When Cl at a vacancy trap on the Mo sublattice of moly disilicide (space group I4/mmm) is calculated with RPBE on rescaled r2SCAN geometries (remark: not checked against measurements), the log10 of the vacancy-to-host-atom ratio at which half of the chlorine is trapped at 100 °C is -72.4, the log10 of the vacancy-to-host-atom ratio at which half of the chlorine is trapped at 400 °C is -40.4 and the log10 of the vacancy-to-host-atom ratio at which half of the chlorine is trapped at 800 °C is -25.4.